First-principles data

- amorphous HfO2 with 6.7 OH per 100 Å² of surface, reaction Hf(NEtMe)4 → HfC12H32N4(H)* (in which the surface's O-H bond parts, with what it took from the surface in brackets; Hf(NEtMe)4 = tetrakis(ethylmethylamido)hafnium) at a full inhibitor layer of acetylacetone (enol) (bound by Hacac + OH* → C5H7O2* + H2O; 3.3 per nm²), less one molecule per cell,, A = 1.19 nm² per cell: rev-vdW-DF2//r2SCAN+rVV10 (remark: not checked against measurements; a product has no bond to the surface, and might desorb; one patch of a glass that a learned potential made) reaction energy from the separated reactants to the adsorbed products 0.28 eV
- bilayer-stepped 4H-SiC(000-1), otherwise H-saturated, reaction H2O(g) → OH* + H* (dissociative adsorption; OH goes to the Si atom and H to the C atom) at an atom of a step's edge and the lower terrace's nearest (bare Si and bare C), A = 2.62 nm² per surface cell: r2SCAN+rVV10 (remark: not checked against measurements) reaction energy relative to the separated reactants -4.51 eV
- Cl loss from HfCl3* to give HfCl2* and Cl* on the Si-terminated (210) facet of HfSi (axis convention b < c < a): r2SCAN+rVV10//rev-vdW-DF2 (remark: this method puts whole depositions too far uphill) reaction energy E_rxn, non-interacting separate adsorbates 0.69 eV
- TaI5* → TaI4* + I* on the Si-terminated TaSi2(10-12) surface: rev-vdW-DF2 (remark: this method puts whole depositions too far uphill; the surface itself rearranges) reaction energy E_rxn, non-interacting separate adsorbates -1.31 eV
- reaction MoH2(Cp)* → MoH2* + (Cp)* on Mo(321): optB88-vdW//rev-vdW-DF2 (remark: this method puts whole depositions too far uphill) reaction energy E_rxn, non-interacting separate adsorbates -0.35 eV
- the reaction AlH(CH3)2Cl* → Al(CH3)2Cl* + H* on Al-terminated Al3Ta(110): rev-vdW-DF2 (remark: this method puts whole depositions too far uphill) reaction energy E_rxn, non-interacting separate adsorbates 0.06 eV
- elementary step *PF → *F + *P on the Si-terminated (111) surface of CoSi2: optB88-vdW//rev-vdW-DF2 (remark: not checked against measurements) reaction energy E_rxn, non-interacting separate adsorbates -0.74 eV
- dried amorphous SiO2, with strained, exposed Si and 1.4 free OH per nm², reaction Mo(CO)6 → MoC6O6* (in which the surface's Si-O bond parts), 1.45 nm² cell: HSE06-D3(BJ)//r2SCAN+rVV10 (remark: not checked against measurements; one patch of a glass that a learned potential made; the slab has a lower form) reaction energy from the separated reactants to the adsorbed products -0.45 eV